Calculated properties

r²SCAN run on Fe3Co [No. 51] finished: calculated electronic band gap = 0.00 eV
HSE run on bismuth(III) fluoride [No. 63] finished: calculated electronic band gap = 6.40 eV
HSE run on C6H7N5O4S [No. 2] finished: calculated electronic band gap = 4.43 eV
HSE run on C10H10Cl2N2O8 [No. 14] finished: calculated electronic band gap = 3.88 eV